DFT results

PBEsol run on Ni2Pd2Au3In2 (P1), ordered variant in Cm finished: density of states within about 0.4 eV of the Fermi level = 0.561 states/eV per atom
HSE06 run on Ru4O5 (Cmcm) finished: density of states within about 0.4 eV of the Fermi level = 0.236 states/eV per atom
PBEsol run on Mn5Co6Si (Immm) finished: density of states within about 0.4 eV of the Fermi level = 0.653 states/eV per atom, spin polarisation near the Fermi level = 74.27 %, largest spin moment on one atom = 2.803 μB
v2-sregTM run on TaNi (Pmma) finished: density of states within about 0.4 eV of the Fermi level = 0.890 states/eV per atom
mBEEF run on Ir5NiSe8 (F-43m) finished: density of states within about 0.4 eV of the Fermi level = 0.531 states/eV per atom
r2SCAN run on Zr5TaRu8Ga2 (P2/m), +2.4% biaxial strain in the (100) plane finished: density of states within about 0.4 eV of the Fermi level = 0.296 states/eV per atom, energy relative to the unstrained cell = 18.41 meV/atom, mean in-plane stress, positive in tension = 7.383 GPa
HISS run on LiNbIrAl (P4/nmm) finished: density of states within about 0.4 eV of the Fermi level = 0.226 states/eV per atom
r2SCAN run on Pd8Ge2Bi (C2/m) finished: density of states within about 0.4 eV of the Fermi level = 0.387 states/eV per atom